Calculated properties

Q: What does r2SCAN on r2SCAN+rVV10 geometries give for the 2-cation-layer free-standing (111) slab of cubic P-43m ZrO₂ (bare) (remark: not checked against measurements)?
A: The relative energy of the parent bulk polymorph, referenced to bulk monoclinic P21/c is 112.2 meV per cation.

Task: estimate the one-shot HSE06 on r2SCAN+rVV10 orbitals and geometries result for a t-HfO₂ (100) slab in vacuum (P42/nmc, 8 cation layers) (indexed on a 3.6 × 3.6 × 5.2 Å cell, with 4 H2O taken up on each face per 37 Å² cell) (remark: not checked against measurements).
Answer: relative energy of the parent bulk polymorph, referenced to bulk monoclinic P21/c 155.5 meV per cation

Q: What does r2SCAN+rVV10 give for a t-Hf₀.₅Zr₀.₅O₂ (101) slab in vacuum (P42/nmc, 5 cation layers) (indexed on a 3.6 × 3.6 × 5.2 Å cell, Hf and Zr in alternate planes, with 3 NH3 taken up on each face per 45 Å² cell) (remark: not checked against measurements)?
A: The relative energy of the parent bulk polymorph, referenced to bulk monoclinic P21/c is 94.9 meV per cation.